Al₄AsGaP₄ (space group #8); mBEEF; calculated largest eigenvalue gap in the neighborhood of the Fermi level: 2.057 eV; calculated energy gap between occupied and unoccupied states: 2.057 eV
TiWO5 (space group Pmm2); r2SCAN meta-GGA; lattice constant a: 3.800 angstrom; lattice parameter b: 12.62 angstrom; lattice parameter c: 3.826 angstrom
Ca3MgPd8 (space group R3m); GGA-PBEsol; electronic DOS in a window of about ±0.4 eV centered on the Fermi energy: 0.599 states/eV per atom
InRh₂U₂(100) (space group #127), 3.8 Å film; MACE-MPA-0 (machine-learned potential); specific surface energy: 1.48 J/m²
Al₃GaIn₂Sb₆ (space group #115), neutral Al interstitial (Alᵢ), 24-atom cell, from the pure elements; HSE06 hybrid DFT (remark: doubtful: it includes the strain energy of another functional's geometry); energy of formation: 2.43 eV
MoP₂Ti₂ (space group #127); r2SCAN meta-GGA; V/N: 14.1 Å³/atom
CaGeS₄Sr (space group #43); PET-OMat-S (machine-learned potential); V/N: 26.8 Å³/atom
Ru3Pt4NiAl4 (space group Cm), Cu substituting for Pt (next to 3 Al and 5 Ru), 1 in 12; DFT-LDA (remark: doubtful: it includes the strain energy of another functional's geometry); ΔE_sub: 1.30 eV